monoclinic S$_{5}$Sr$_{2}$Y$_{2}$ (P2$_{1}$/m, #11) / r2SCAN meta-GGA / crystallographic density D$_{x}$: 3.70 g/cm^3 / E$_{coh}$: 5.39 eV/atom
trigonal Ni$_{2}$Pd$_{3}$ (P-3m1, #164), (01-11) slab / r2SCAN meta-GGA / workfunction: 5.0 eV